With TM, we obtain for MgCd4O5 (I4/m) (+2% biaxial strain in the (100) plane) a density of states within about 0.2 eV of the Fermi level of 0.095 states/eV per atom.

With PET-OMAD-S (machine-learned potential), we obtain for In4AsSb3 (R3m) (remark: without LO-TO splitting) a top optical phonon of 204 cm⁻¹.